Computed values

Task: estimate the transition-state theory on r2SCAN+rVV10 result for the reaction MoOF4 → MoOF3* + F* at a full inhibitor layer of acetic acid (bound by AcOH → C2H3O2* + ½ H2; 5.6 per nm²), less one molecule per cell, on bare TiN(100) (1.78 nm² cell, gas at 10 Pa) (remark: not checked against measurements; the product can fall back, so it assumes a further step that takes 1 s; with estimated vibrations).
Answer: log10 of net reaction events per site per second at 250 °C, disregarding competing reactions -4.3, log10 of net reaction events per site per second at 400 °C, disregarding competing reactions -3.3 and log10 of net reaction events per site per second at 550 °C, disregarding competing reactions -2.6

Task: estimate the transition-state theory on rev-vdW-DF2//r2SCAN+rVV10 result for the reaction O-H* + Hf(OiPr)4 → O-Hf(OiPr)3* + iPrOH (Hf(OiPr)4 = tetraisopropoxohafnium) on amorphous SiO2 with 4.1 OH per nm² (1.45 nm² cell, gas at 10 Pa) (remark: this method missed its lab check on sticking probabilities; a lower path may exist; one patch of a glass that a learned potential made; the slab has a lower form).
Answer: log10 of net reaction events per site per second at 150 °C, disregarding competing reactions 4.1, log10 of net reaction events per site per second at 250 °C, disregarding competing reactions 4.1, log10 of net reaction events per site per second at 350 °C, disregarding competing reactions 3.8 and log10 of net reaction events per site per second at 450 °C, disregarding competing reactions 3.0

Q: What does transition-state theory on optB88-vdW//r2SCAN+rVV10 give for the reaction [C4H4N]* + MoCl5 → Cl* + [C4H4N]MoCl4 at a full inhibitor layer of pyrrole (bound by pyrrole + OH* → C4H4N* + H2O; 2.7 per nm²), less one molecule per cell, on amorphous Al2O3 with 7.2 OH per nm² (1.11 nm² cell, gas at 10 Pa) (remark: not checked against measurements; from a constrained structure, not a true saddle; in the adsorbed product the ligand only bridges to the surface; one patch of a glass that a learned potential made; the slab has a lower form; with estimated vibrations)?
A: The log10 of net reaction events per site per second at 250 °C, disregarding competing reactions is 1.7, the log10 of net reaction events per site per second at 400 °C, disregarding competing reactions is 4.0 and the log10 of net reaction events per site per second at 550 °C, disregarding competing reactions is 4.0.

Task: estimate the transition-state theory on rev-vdW-DF2//r2SCAN+rVV10 result for the reaction Ru(tmm)(CO)3 → Ru(tmm)(CO)2* + CO* (Ru(tmm)(CO)3 = tricarbonyl(trimethylenemethane)ruthenium) at a full inhibitor layer of butylamine (bound by BuNH2 → C4H10N* + ½ H2; 2.5 per nm²), less one molecule per cell, on clean Ru(0001) (1.57 nm² cell, gas at 10 Pa) (remark: not checked against measurements; the product can fall back, so it assumes a further step that takes 1 s; with estimated vibrations).
Answer: log10 of net reaction events per site per second at 150 °C, disregarding competing reactions 2.1, log10 of net reaction events per site per second at 250 °C, disregarding competing reactions 1.7 and log10 of net reaction events per site per second at 350 °C, disregarding competing reactions 1.4

Q: What does transition-state theory on r2SCAN+rVV10 give for the reaction Mo(CO)6 → Mo(CO)5* + CO* at a full inhibitor layer of hexafluoroacetylacetone (enol) (bound by Hhfac → C5HO2F6* + ½ H2; 2.0 per nm²) on clean W(110) (1.48 nm² cell, gas at 10 Pa) (remark: not checked against measurements; from a constrained structure, not a true saddle; the inhibitors move aside, over an unknown barrier; the product can fall back, so it assumes a further step that takes 1 s; the top may be a constrained point on the way into the layer; with estimated vibrations)?
A: The log10 of net reaction events per site per second at 150 °C, disregarding competing reactions is 1.2, the log10 of net reaction events per site per second at 250 °C, disregarding competing reactions is -1.7 and the log10 of net reaction events per site per second at 350 °C, disregarding competing reactions is -3.9.

Task: estimate the transition-state theory on rev-vdW-DF2//r2SCAN+rVV10 result for the reaction O-[C5H13O2Si]* + Hf(OtBu)4 → O-Hf(OtBu)3* + [C5H13O2Si]OtBu* (Hf(OtBu)4 = tetrakis(tert-butoxo)hafnium) at a full inhibitor layer of trimethoxy(propyl)silane (bound by Si(nPr)(OMe)3 + H* → SiC5H13O2* + CH4O; 2.5 per nm²), less one molecule per cell, on a-HfO2 with an OH site density of 6.7 sites/nm² (1.19 nm² cell, gas at 10 Pa) (remark: not checked against measurements; an unconfirmed saddle; crowded by its periodic images; one patch of a glass that a learned potential made; the product can fall back, so it assumes a further step that takes 1 s; with estimated vibrations).
Answer: log10 of net reaction events per site per second at 150 °C, disregarding competing reactions -32.7, log10 of net reaction events per site per second at 250 °C, disregarding competing reactions -30.6 and log10 of net reaction events per site per second at 350 °C, disregarding competing reactions -29.1

Q: What does transition-state theory on rev-vdW-DF2//r2SCAN+rVV10 give for the reaction O-H* + HfCp2Me2 → O-Hf(C5H5)Me2* + CpH (HfCp2Me2 = bis(cyclopentadienyl)dimethylhafnium) on β-Si3N4(0001) with 6.0 OH and 6.0 NH per nm² (1.50 nm² cell, gas at 10 Pa) (remark: this method missed its lab check on sticking probabilities; the slab has a lower form; with estimated vibrations)?
A: The log10 of net reaction events per site per second at 150 °C, disregarding competing reactions is -14.6, the log10 of net reaction events per site per second at 250 °C, disregarding competing reactions is -12.1, the log10 of net reaction events per site per second at 350 °C, disregarding competing reactions is -10.5 and the log10 of net reaction events per site per second at 450 °C, disregarding competing reactions is -9.2.